r2SCAN+rVV10 run on Bi2O2Se (C2/c) finished: mean on site force constant (Bi) = 145 N/m, mean on site force constant (O) = 118 N/m, mean on site force constant (Se) = 67 N/m
r2SCAN+rVV10 run on Cs2 I5 Li3 (C2/m) finished: mean on site force constant (Cs) = 26 N/m, mean on site force constant (Li) = 26 N/m, mean on site force constant (I) = 34 N/m
r²SCAN run on Ag2 O2 Pd1 (Immm) finished: mean on site force constant (Ag) = 78 N/m, mean on site force constant (Pd) = 315 N/m, mean on site force constant (O) = 148 N/m
r²SCAN run on Bi2 In1 O6 Y1 (P2₁/c) finished: mean on site force constant (Y) = 212 N/m, mean on site force constant (Bi) = 208 N/m, mean on site force constant (In) = 229 N/m, mean on site force constant (O) = 135 N/m
r²SCAN run on TmCuW2O8 (P2/c) finished: mean on site force constant (Tm) = 211 N/m, mean on site force constant (Cu) = 59 N/m, mean on site force constant (W) = 743 N/m, mean on site force constant (O) = 248 N/m
r2SCAN+U run on Al3 Fe2 O12 Y3 (Ia3̄d) finished: mean on site force constant (Y) = 222 N/m, mean on site force constant (Fe) = 257 N/m, mean on site force constant (Al) = 434 N/m, mean on site force constant (O) = 230 N/m
r2SCAN+U+rVV10 run on TlMnCl3 (Pnma) finished: mean on site force constant (Tl) = 28 N/m, mean on site force constant (Mn) = 86 N/m, mean on site force constant (Cl) = 57 N/m
r²SCAN run on V5Sb4 (I4/m) finished: mean on site force constant (V) = 134 N/m, mean on site force constant (Sb) = 140 N/m
r2SCAN+rVV10 run on S2 Si1 Sr2 Te2 (P2₁/m) finished: mean on site force constant (Sr) = 57 N/m, mean on site force constant (Si) = 252 N/m, mean on site force constant (Te) = 85 N/m, mean on site force constant (S) = 134 N/m
r²SCAN run on Bi1 O3 Y3 (C2/m) finished: mean on site force constant (Y) = 175 N/m, mean on site force constant (Bi) = 92 N/m, mean on site force constant (O) = 143 N/m
r2SCAN+rVV10 run on Ba2 Bi2 Zn1 (Ibam) finished: mean on site force constant (Ba) = 52 N/m, mean on site force constant (Zn) = 64 N/m, mean on site force constant (Bi) = 68 N/m
r²SCAN run on Rh2Si (Pnma) finished: mean on site force constant (Rh) = 197 N/m, mean on site force constant (Si) = 159 N/m
r2SCAN+rVV10 run on C1 O3 Tl2 (C2/m) finished: mean on site force constant (Tl) = 50 N/m, mean on site force constant (C) = 818 N/m, mean on site force constant (O) = 343 N/m
r²SCAN run on Hf1 N2 O1 Zr1 (I4mm) finished: mean on site force constant (Hf) = 428 N/m, mean on site force constant (Zr) = 403 N/m, mean on site force constant (O) = 209 N/m, mean on site force constant (N) = 262 N/m
r²SCAN run on Ge3 O8 Sn1 (Immm) finished: mean on site force constant (Sn) = 516 N/m, mean on site force constant (Ge) = 397 N/m, mean on site force constant (O) = 284 N/m
r²SCAN run on In2Si2O7 (Fd-3m) finished: mean on site force constant (In) = 272 N/m, mean on site force constant (Si) = 440 N/m, mean on site force constant (O) = 294 N/m
r²SCAN run on NdHO (P4/nmm) finished: mean on site force constant (Nd) = 199 N/m, mean on site force constant (O) = 145 N/m, mean on site force constant (H) = 51 N/m
r2SCAN+U run on Mg2FeSbO6 (R3) finished: mean on site force constant (Mg) = 176 N/m, mean on site force constant (Fe) = 239 N/m, mean on site force constant (Sb) = 586 N/m, mean on site force constant (O) = 222 N/m
r2SCAN+rVV10 run on Bi6 Ge1 Te10 (R3̄m) finished: mean on site force constant (Bi) = 73 N/m, mean on site force constant (Ge) = 34 N/m, mean on site force constant (Te) = 68 N/m
r²SCAN run on pyrite-type ZnSe₂ finished: mean on site force constant (Zn) = 47 N/m, mean on site force constant (Se) = 123 N/m
r2SCAN+U run on FePtSbO6 (P-31c) finished: mean on site force constant (Fe) = 169 N/m, mean on site force constant (Pt) = 733 N/m, mean on site force constant (Sb) = 544 N/m, mean on site force constant (O) = 246 N/m
r²SCAN run on Mg3 Mo1 O6 (R3) finished: mean on site force constant (Mg) = 166 N/m, mean on site force constant (Mo) = 607 N/m, mean on site force constant (O) = 224 N/m
r²SCAN run on SrHBr (P4/nmm) finished: mean on site force constant (Sr) = 76 N/m, mean on site force constant (H) = 43 N/m, mean on site force constant (Br) = 48 N/m
r2SCAN+rVV10 run on Ni1 S5 Ta1 (Cmcm) finished: mean on site force constant (Ni) = 233 N/m, mean on site force constant (Ta) = 329 N/m, mean on site force constant (S) = 135 N/m